Nb5Hf (space group C2/m) / PET-OMat-S (machine-learned potential) (remark: without LO-TO splitting) / top zone-centre optical mode 190 cm⁻¹